DFT results

adsorbed C2H2 on Co/Si-terminated CoSi2(110); detailed balance with unit sticking on RPBE//rev-vdW-DF2 (remark: the same calculation in rev-vdW-DF2 missed its lab check on binding energies); base-10 logarithm of the desorption rate constant in s⁻¹ at 200 °C -3.3; base-10 logarithm of the desorption rate constant in s⁻¹ at 300 °C 0.3; base-10 logarithm of the desorption rate constant in s⁻¹ at 400 °C 2.8
amorphous In-Ga oxide (In:Ga = 1:2), O atom (neighbours Ga at 1.84 Å (which has 4 O), In at 2.08 Å (5 O), In at 2.27 Å (5 O)), defect-free, quenched sample 7, 1 eV broadening, energy scale calibrated to ZnO's measured peak; r²SCAN with a full core hole (remark: such values missed their lab check; a learned potential made the glass); onset energy of the oxygen K-edge NEXAFS spectrum at the 0.25 Mb level 531.33 eV; centroid energy of the O K-edge absorption spectrum between 528 and 548 eV 538.45 eV; O K-edge NEXAFS peak position (1st of 3) 533.1 eV; position of the 2nd of 3 oxygen K-edge absorption peaks 537.9 eV; position of the 3rd of 3 oxygen K-edge X-ray absorption peaks 542.4 eV
4H-silicon carbide, Re dopant on a Si site, 4H polytype, charge +2, spin 1/2, on the quasi-cubic site of Si, about C1 symmetry, nucleus: Re with 4 C at 1.94 to 1.95 Å, part of the defect and with the most spin; DD-PBE0 on HSE06 geometries; spin-up minus spin-down electron count in the atom's Voronoi cell 0.674 electrons
bulk MgF2 (P42/mnm), etch reaction MgF2(s) + 2 PEt3(g) → MgF2(PEt3)2(g); rev-vdW-DF2//r²SCAN+rVV10 (remark: only r2SCAN+rVV10 has a lab check's verdict); overall reaction energy per atom removed 1.87 eV
BAs (F-43m) with 6.25% of the B atoms replaced by Si (2.3×10²¹ cm⁻³), periodic charge-neutral doping, pristine r2SCAN lattice constants, SOC not included; TASK on r²SCAN geometries (remark: not checked against measurements); impurity scattering potential for electrons (rms matrix element times cell volume) at q = 1.31 Å⁻¹ and 0.22 eV from the conduction band edge 31 eV Å³
SiH3SiHSiH3 on the Si-terminated (110) surface of Mo5Si3; rev-vdW-DF2; closest Si(ads)–Mo(surf) contact 2.52 Å; nearest-neighbour distance from adsorbate Si to surface Si 2.60 Å; closest H(ads)–Mo(surf) contact 1.75 Å; largest Si-H bond length inside the adsorbate 1.87 Å; d_max(Si-Si) within the adsorbate 2.56 Å
(0001) face of β-Si3N4 bearing 6.0 NH2 and 6.0 NH per 100 Å², reaction N-Si(SiCl3)Cl2* + NH2 → N-Si(SiCl3)Cl(NH2)* + Cl (ligand's substitution by a radical; following N-H* + Si2Cl6 → N-Si(SiCl3)Cl2* + HCl; the grafted Si is bonded to one NH of the surface; SiCl3 = trichlorosilyl), computational cell spanning 1.50 nm^2; RPBE//r²SCAN+rVV10 (remark: not checked against measurements; a barrierless path may exist); ΔE‡ from the start of the reaction path 0.55 eV; transition-state energy relative to the separated reactants 0.62 eV
the product complex of the gas-phase ligand exchange InF3 + BBr3 → InBrF2 + BBr2F, singlet; ωB97X-D3(BJ); indium–fluorine distance for the bond that the reaction cleaves 2.16 Å; Mayer bond order for the indium–fluorine bond that undergoes cleavage in the reaction 0.31; boron–bromine distance for the bond that the reaction cleaves 4.33 Å; Mayer bond order for the boron–bromine bond that undergoes cleavage in the reaction 0.00; r(In–Br) for the bond made in the reaction 2.38 Å; Mayer bond order of the new In–Br bond made by the reaction 1.18
bare (111)-oriented Rh, loss peak (mostly the Rh-H stretch of RhH bonded to 9 Rh and Si) in the infrared difference spectrum (after less before, reacting groups only, field normal to the surface, 20 cm-1 line width) of the step SiH2Cl* → SiH2* + Cl* (earlier: SiH2Cl2 dissociates at its bond to Cl), slab model with a cell area of 1.0 nm²; r²SCAN+rVV10 (remark: such values missed their lab check in r2SCAN+rVV10; the product may have lower forms); ω_harm 1952 cm^-1
ruthenium aluminide (Pm-3m), pair of N atoms occupying interstitial sites, CsCl structure type, 108-site supercell model, r = 3.65 Å, 1 common host neighbor, both N atoms next to 2 Al and 4 Ru; RPBE on rescaled r²SCAN geometries (remark: not checked against measurements); binding energy of the complex (positive if association is favoured) -0.086 eV
tungsten disilicide (I4/mmm), C11b crystal, stretched in the [111] direction, cell otherwise free to relax; r2SCAN meta-GGA (remark: past the first instability in r2SCAN); lowest phonon frequency at 12.5% tensile strain (small-supercell wavevectors, translational modes excluded, negative if imaginary) -1.46 THz; lowest phonon frequency at 15% tensile strain (small-supercell wavevectors, translational modes excluded, negative if imaginary) -2.23 THz
Si(111):F (1 F per top Si), etch step Cl2(g) → Cl (on a further Si) + Cl (on a further Si), with the surface's Si-Si and Si-Si parted, and Si-F formed (the first reaction of Cl2 near the Si-Si back bond of (*Si)SiF3; once the site has reacted with 2 F2), lateral cell size: 1.15 nm²; r²SCAN+rVV10 (remark: a ligand bridges two atoms, which the equation doesn't show; an adsorbed atom starts beneath the surface; its k-points omit Γ, so the gap may be too wide); calculated band gap of the thin slab with adsorbed products, including surface states 1.43 eV
polar orthorhombic (Pca21) Hf0.25Zr0.75O2 with Sr on 6.25% of the cation sites and compensating vacancies on 3.12% of the O sites, cell relaxed to zero stress, single Zr23Hf7Sr2O62 SQS, all units switched together through Pbcm, oxygen penetrating the cation planes; r2SCAN meta-GGA (remark: not checked against measurements); transition-state energy for polarization switching, relative to the initial polar state 132.2 meV per formula unit; E_reversed − E_initial (dopants fixed in place) 0.7 meV per formula unit; Ps = ΔP/2 along the c axis 63.3 μC cm⁻²
bare Ir(111), ordered monolayer of the alcohol C12H26O (R-OH → RO* + ½ H2, R = dodecyl), 5.24 molecules per nm², 1 per cell; rev-vdW-DF2; number of tail bonds in the gauche conformation 0 per cell; average number of bonds formed with the substrate 1 per molecule; bond length between the molecule's anchoring O atom and the substrate Ir 1.98 Å
bare Ru(0001), band of the symmetric C-H stretch of CH3 bonded to C (2 modes per cell) at the reacting site before the step ZnEt* → Zn* + Et* (earlier: ZnEt2 dissociates at its bond to Et), 1.0 nm² cell; rev-vdW-DF2 (remark: not checked against measurements); infrared intensity I⊥ (per cell, field perpendicular to the surface plane) 18 km/mol
amorphous In-Ga-Zn oxide (In:Ga:Zn = 1:2:1), O atom (bonded to 1 In, 2 Ga and 1 Zn; to 1 In and 2 Ga without the defect; 2.90 Å from the defect) at interstitial H (charge -1; as a hydroxyl; nearest metals Zn at 2.3 Å, Zn at 2.4 Å, Zn at 2.6 Å, Ga at 2.8 Å and Ga at 3.5 Å); HSE06 on r²SCAN geometries (remark: such values missed their lab check; a learned potential made the glass; metals trap two of the electrons, and in HSE06 such forms are almost never as stable as charge +1; includes a lasting rearrangement of the glass); ¹⁷O QCC (C_Q) -3.07 MHz
amorphous In-Zn-O with In:Zn = 2:1, O atom (bonded to 3 In and 1 Zn; 3.37 Å from the defect) at an O vacancy holding one H (charge +1; as H on metal; the missing O was bonded to 2 In and 2 Zn; nearest metals Zn at 1.8 Å, Zn at 2.0 Å, In at 2.1 Å, In at 3.0 Å and In at 3.7 Å); r2SCAN meta-GGA (remark: not checked against measurements; a learned potential made the glass; includes a lasting rearrangement of the glass; without the cell's charged background, about 0.2 eV higher per unit of positive charge; with the core hole its sign may differ); initial-state O 1s binding energy relative to the average for oxygen in the defect-free film 0.39 eV; initial-state oxygen 1s core-electron binding energy minus that of the same atom without the defect 0.05 eV
MgZn3Se4 (P-43m), As dopant on a Mg site, chemically ordered alloy; DD-RSH-CAM; d_min(As–Zn), q = -1 2.51 Å; displacement of As from the lattice site in charge state -1 0.81 Å
C2H4 adsorption complex on clean Ti(0001), coverage 0.84 per nm², reacted: split into C2H2 (on Ti) and 2 × H (on Ti), 2 C-H bonds opened; rev-vdW-DF2 (remark: the same calculation in r2SCAN+rVV10 missed its lab check; the program warned about an electronic state; other products may be lower); adsorption energy of the reacted state relative to the gas-phase molecule (negative if exothermic) -4.37 eV
an adatom of Pt on free-standing monolayer 1T-ZrSe2; dielectric-dependent range-separated hybrid r²SCAN (remark: depends on the cell's size; no stable state was found at the charge between them; such values missed their lab check); transition level ε(+2/0) measured from the VBM 0.21 eV; transition level ε(+2/0) measured down from the CBM 1.61 eV; absolute (+2/0) transition level (vacuum level = 0) -6.29 eV
amorphous Ga-Zn-O with Ga:Zn = 1:2, Ga atom (bonded to 4 O; 3.24 Å from the defect) at interstitial H (charge -1; as H on metal; nearest metals Zn at 1.7 Å, Ga at 1.7 Å, Zn at 2.7 Å, Zn at 3.0 Å and Zn at 3.1 Å); r2SCAN meta-GGA (remark: not checked against measurements; a learned potential made the glass; usually not the lowest form at this charge; without the cell's charged background, about 0.2 eV higher per unit of positive charge; with the core hole its sign may differ); initial-state Ga 1s binding energy relative to the average for gallium in the defect-free film -0.03 eV; initial-state gallium 1s core-electron binding energy minus that of the same atom without the defect 0.16 eV
monoclinic hafnium oxide (P21/c), H in an interstitial position paired with a Hf-site vacancy, N↑ − N↓ equivalent to 0 μB at q = -1 and 1 μB at q = -2, higher-lying local minimum at q = -2; DD-r²SCAN (remark: one charge is never the lowest (negative U); such values missed their lab check); ΔE_rel at q = -2, initial geometry q = -1 4.33 eV
amorphous 2:3:1 indium-gallium-zinc oxide, Ga atom (bonded to 4 O; 3.91 Å from the defect) at interstitial H (charge +1; as a hydroxyl; nearest metals Ga at 2.3 Å, Ga at 2.5 Å, Ga at 2.5 Å, Ga at 2.9 Å and Zn at 3.0 Å); r2SCAN meta-GGA (remark: not checked against measurements; a learned potential made the glass; includes a lasting rearrangement of the glass; without the cell's charged background, about 0.2 eV higher per unit of positive charge; with the core hole its sign may differ); initial-state Ga 1s binding energy relative to the average for gallium in the defect-free film 0.19 eV; initial-state gallium 1s core-electron binding energy minus that of the same atom without the defect 0.10 eV
[Co(NO3)2(H2O)4]⁺ in aqueous solution, octahedral, singlet, ligand bound by 2 O; ligand, in any protonation state: nitrate; B3LYP-D4/C-PCM with no outer waters; length of the O–H bond to the most positive H atom 0.975 Å; zero-point vibrational energy 362.7 kJ mol⁻¹; coordination number of cobalt 6
Si-site vacancy close to the SiO2/Si0.5Ge0.5(001) interface with relaxed Si0.5Ge0.5, 0.8 Å into the Si0.5Ge0.5 from interface 2, at a site bonded to 1 Ge + 2 O + 1 Si; HSE06 hybrid DFT (remark: one site in one model; one charge is only metastable; includes a wider rearrangement of the stack; this method missed its lab check; includes rebonding); Franck–Condon (vertical) charge transition level, +1 → 0, above the Si0.5Ge0.5 valence band edge 0.41 eV; E_rel (q: +1 → 0, after the vertical transition) 0.62 eV; ΔQ = (Σ mi ΔR_i²)^½ between charge states +1 and 0 17.4 amu^½ Å
interstitial hydrogen close to the interface between HfO2 and GaN(0001), depth 1.3 Å in amorphous HfO2 from interface 1 (Ga-polar (0001) GaN/a-HfO2), q = +1: bonded to 1 O, q = -1: bonded to 2 Hf; HSE06 hybrid DFT (remark: one site in one model; includes a wider rearrangement of the stack; not converged with the cell's size; this method missed its lab check); thermodynamic charge transition level ε(+1/-1) referenced to the GaN valence band maximum 3.06 eV; trap level (+1/-1) below EC of GaN 0.15 eV; Fermi level above the amorphous HfO2 VBM at which charge states +1 and -1 have equal formation energy 4.04 eV; CTL (+1/-1) depth below the a-HfO2 CBM 1.51 eV
amorphous In-Ga-O with In:Ga = 2:1, In atom (bonded to 5 O at 2.10 to 2.17 Å), no defects, quench #4; LAK on r²SCAN geometries (remark: such values missed their lab check, which had only other elements; a learned potential made the glass; the sign means little, as η is near 1); ¹¹⁵In C_Q 200 MHz
gas-phase dissociation CoCp(NCMe)⁻ → CoCp⁻ + MeCN, NCMe: acetonitrile; ωB97M-V//ωB97X-D3(BJ) (remark: not checked against measurements; the ion may have a lower form; a structure keeps a stray imaginary mode); ΔE of dissociation at 0 K 1.53 eV
third transition state in the aqueous cleavage of the Ti-O bond of Ti(OH)3-OTi(OH)3 (a cluster model of TiO2) by oxalic acid, 3 further explicit waters, etchant at 1 mol/L, a path on which the metal first binds the new group; at this point: Ti-O breaks; ωB97M-V/SMD//B3LYP-D4; Ti-O Wiberg bond order (bond to the leaving group) 0.14; IAO charge on the central Ti atom 1.51 e; IAO partial charge of the leaving oxygen atom -0.64 e
aqueous half-reaction [Ni(NH3)(H2O)5]³⁺ + e⁻ → [Ni(NH3)(H2O)5]²⁺; r²SCAN-D4/SMD//B3LYP-D4 with no outer waters and a literature proton hydration energy (remark: the same calculation in ωB97M-V/SMD missed its lab check; the method's mean absolute error on like measurements is 0.26 V); standard reduction potential vs. SHE 2.53 V
the gas-phase protolysis Ti(N(CH3)2)4 + (CH3)3CNH2 → Ti((CH3)3CNH)(N(CH3)2)3 + HN(CH3)2; transition-state theory with Eckart tunneling on ωB97M-V//ωB97X-D3(BJ) (remark: this method missed its lab check on rates); log10 of the reaction efficiency k/k_coll at 100 °C in the high-pressure limit -13.8; log10 of the reaction efficiency k/k_coll at 200 °C in the high-pressure limit -12.5; log10 of the reaction efficiency k/k_coll at 300 °C in the high-pressure limit -11.5; log10 of the reaction efficiency k/k_coll at 400 °C in the high-pressure limit -10.8
α-alumina (R-3c), Ni in an interstitial position, charge -1, spin 1/2, about C1 symmetry, nucleus: O with 3 Al at 1.81 to 1.94 Å and 1 Ni at 1.98 Å, 1.98 Å from the atom with the most spin; r²SCAN on HSE06 geometries (remark: this charge is never the stable one); ¹⁷O CQ 2.06 MHz; spin-up minus spin-down electron count in the atom's Voronoi cell 0.072 electrons